Computed values

- Po3AsP (P2/c), 2 + 2 superlattice: r²SCAN+D3(BJ) avg. distance from P to its 6 NNs 2.926 Å, avg. distance from As to its 6 NNs 2.984 Å
- Y6AsPTe4 (P21/m), 2/2 SL: r²SCAN avg. distance from P to its 6 NNs 2.806 Å, avg. distance from As to its 6 NNs 2.876 Å